crystal	case	theory	remark	ΔG of the reactant complex vs. separated reactants (25 °C) [kJ mol⁻¹]	Gibbs energy ΔG of the post-reactive complex relative to the reactants at infinite separation (25 °C) [kJ mol⁻¹]
aqueous-phase oxidation of the Ge-Ge bond of GeH(GeH3)2-GeH3 (Ge cluster model) by H2O2 + HCl	3 further explicit waters, etchant at 1 mol/L, its parts already together, one-step oxidation	ωB97M-V/C-PCM//B3LYP-D4	this method missed its lab check	51.9	-314.1